Calculated properties

AM05 predicts that ScHfRu2 (P4/mmm) has a formation energy of -0.67 eV per atom.
PET-OMat-S (machine-learned potential) predicts that NbWS4 (P-6m2) (remark: doubtful: it includes the strain energy of another functional's geometry) has a formation energy of -0.89 eV per atom.
LDA gives TiInP2 (P4/mmm) a formation energy of -0.40 eV per atom.
PBEsol gives Li2PbGeS4 (I-4) a formation energy of -0.74 eV per atom.
r2SCAN+D3(BJ) predicts that InB5N4P2 (Amm2) (remark: doubtful: it includes the strain energy of another functional's geometry) has a formation energy of -0.08 eV per atom.
SevenNet-l3i5 (machine-learned potential) predicts that Cs2CuF4 (I4/mmm) has a formation energy of -2.29 eV per atom.
PBEsol gives Hf2SeTe3 (Pm) a formation energy of -0.94 eV per atom.
LDA gives Mo3TaS8 (P-6m2) (remark: doubtful: it includes the strain energy of another functional's geometry) a formation energy of -1.21 eV per atom.
PBE+D3(BJ) predicts that KAlTe2 (Amm2) has a formation energy of -0.47 eV per atom.
PBE+U gives CuFeW2O8 (C2/c) a formation energy of -1.87 eV per atom.
LDA predicts that Zn3SSe2 (Immm) (remark: doubtful: it includes the strain energy of another functional's geometry) has a formation energy of -0.46 eV per atom.
PBEsol gives Ru4GeSi (P-6m2) (remark: doubtful: it includes the strain energy of another functional's geometry) a formation energy of -0.03 eV per atom.
rVV10 predicts that GeBi3SbTe7 (P3m1) has a formation energy of -0.18 eV per atom.
MACE-MPA-0 (machine-learned potential) predicts that MgCd2Se3 (I-4m2) has a formation energy of -0.84 eV per atom.
MACE-MPA-0 (machine-learned potential) predicts that SrCu3AuSb2 (R3m) has a formation energy of -0.25 eV per atom.
PBE predicts that Cu3Zn (Pmmm) (remark: doubtful: it includes the strain energy of another functional's geometry) has a formation energy of -0.04 eV per atom. As measured, Cu3Zn (phase not stated) has a formation enthalpy of -30.1 kJ/mol (298 K).